DFT results

Ti5Be2B4 (space group Immm) by r2SCAN meta-GGA → mass per unit volume 4.13 g cm⁻³, decomposition energy (negative if stable) 62 meV atom⁻¹, cohesive energy of the solid 5.73 eV atom⁻¹, density of states at the Fermi level 0.32 per eV per atom
Mn3GaN (space group Pm-3m), no spin by r2SCAN meta-GGA → mass per unit volume 7.99 g cm⁻³, cohesive energy of the solid 3.42 eV atom⁻¹, density of states at the Fermi level 1.643 per eV per atom
tetragonal F5HK2Mn2 (space group P4/mmm) by r²SCAN+U → mass per unit volume 3.32 g cm⁻³
tetragonal CoLi2O4Sn (space group I-4m2) by r²SCAN+U → mass per unit volume 5.46 g cm⁻³, decomposition energy (negative if stable) 13 meV atom⁻¹
V2OCl2 (space group I4/mmm) by r2SCAN meta-GGA → mass per unit volume 3.39 g cm⁻³, decomposition energy (negative if stable) 214 meV atom⁻¹, cohesive energy of the solid 4.67 eV atom⁻¹
rhombohedral O6RaSr2W (space group R3m) by r2SCAN meta-GGA → mass per unit volume 7.04 g cm⁻³, decomposition energy (negative if stable) 71 meV atom⁻¹, cohesive energy of the solid 5.90 eV atom⁻¹
orthorhombic BaNa2Se4Ti (space group Fddd) by DFT (PBE) → mass per unit volume 3.85 g cm⁻³, decomposition energy (negative if stable) -3 meV atom⁻¹, cohesive energy of the solid 3.87 eV atom⁻¹
hexagonal B2HfNi2Os (space group P6_222) by r2SCAN meta-GGA → mass per unit volume 12.95 g cm⁻³, decomposition energy (negative if stable) 7 meV atom⁻¹, cohesive energy of the solid 6.61 eV atom⁻¹, density of states at the Fermi level 0.26 per eV per atom
tetragonal Au2Mn6Pt (space group I4/mmm) by r2SCAN meta-GGA → mass per unit volume 11.05 g cm⁻³, decomposition energy (negative if stable) 13 meV atom⁻¹, cohesive energy of the solid 3.95 eV atom⁻¹, density of states at the Fermi level 0.49 per eV per atom
tetragonal Co2NiS4V (space group P-42m) by r2SCAN meta-GGA → mass per unit volume 4.01 g cm⁻³, decomposition energy (negative if stable) 53 meV atom⁻¹, cohesive energy of the solid 4.50 eV atom⁻¹, density of states at the Fermi level 0.25 per eV per atom
K2AuBi (space group Cmcm) by r2SCAN meta-GGA → mass per unit volume 5.67 g cm⁻³, decomposition energy (negative if stable) -29 meV atom⁻¹, cohesive energy of the solid 2.38 eV atom⁻¹
CoBrF (space group I212121) by r²SCAN+U → mass per unit volume 3.34 g cm⁻³, decomposition energy (negative if stable) 130 meV atom⁻¹
tetragonal Na2O4S (space group I-42m) by DFT (PBE) → mass per unit volume 2.02 g cm⁻³, decomposition energy (negative if stable) 10 meV atom⁻¹, cohesive energy of the solid 4.32 eV atom⁻¹ [measured: Na2O4S (Fddd): cohesive energy 4.26 eV per atom (298 K); Na2O4S (thenardite, Fddd): density 2.7 g/cm³ (specific gravity)]
orthorhombic CrCs2Ni2S4 (space group Cmcm) by DFT (PBE) → mass per unit volume 3.93 g cm⁻³, cohesive energy of the solid 3.81 eV atom⁻¹
Hg3Se2F2 (space group I213) by r²SCAN+D4 → mass per unit volume 9.02 g cm⁻³, decomposition energy (negative if stable) -43 meV atom⁻¹
monoclinic BeMg2N2 (space group P2_1/c) by r2SCAN meta-GGA → mass per unit volume 2.67 g cm⁻³, cohesive energy of the solid 4.26 eV atom⁻¹